Calculated properties

| Compound | Case | Theory | Remark | Result |
|---|---|---|---|---|
| Si dangling bond with back-bonds to two Si and one Ge near the interface between SiO₂ and Si₀.₅Ge₀.₅(001) pseudomorphic to Si | 0.8 Å into the Si0.5Ge0.5 from interface 2, total charge 0, reaction: Si• + H2 → Si-H + H | RPBE | one path at one site in one model; the same calculation in HSE06 missed its lab check | reaction energy from separated reactants to separated products 1.40 eV |
| In-Zn-O in the amorphous phase (In:Zn at. ratio 2:1) | In atom (bonded to 5 O; to 6 O without the defect; 2.04 Å from the defect) at an O vacancy (charge +2; the missing O was bonded to 3 In; nearest metals In at 2.0 Å, In at 2.0 Å, In at 2.2 Å, In at 3.4 Å and In at 3.4 Å) | DFT (r2SCAN) | not checked against measurements; a learned potential made the glass; without the cell's charged background, about 0.2 eV higher per unit of positive charge; with the core hole its sign may differ | initial-state In 1s binding-energy shift (relative to its element's mean in the defect-free film) 0.00 eV; initial-state In 1s binding-energy shift (relative to the same atom without the defect) 0.17 eV |
| the gas-phase protolysis PtH2(CH3)Cp + H2 → PtH3Cp + CH4 | - | PBE0-D3(BJ) on a saddle from the learned potential OrbMol-v2 | not checked against measurements; DFT didn't confirm this saddle | transition-state electronic energy relative to the separated reactants (singlet path) 323.6 kJ/mol |
| unsupported (001) nanosheet comprising 6 cationic layers of m-Hf₀.₅Zr₀.₅O₂ (P21/c) | Hf and Zr in alternate planes, 2×1 cell, bare, doped with 1 La for Hf and 1 F for O per 53 Å² cell, dopants in the outermost cation layer at the face with the lower vacuum level before doping | r2SCAN+rVV10 | not checked against measurements; the k-mesh can miss a band edge | ionisation energy (face with the higher vacuum level before doping) 8.11 eV; ionisation energy (face with the lower vacuum level before doping) 6.71 eV; electron affinity (face with the higher vacuum level before doping) 3.74 eV; electron affinity (face with the lower vacuum level before doping) 2.34 eV; calculated band gap (counting any surface states) 4.4 eV |